Simulation summary

## Ag-Cu compound AgCu in #123, under uniaxial strain of +3% in the [001] direction, other dimensions fixed
EAM (force field) results
energy relative to the unstrained structure: 5.688 meV atom⁻¹
applied uniaxial stress (σ > 0 for tension): 3.995 GPa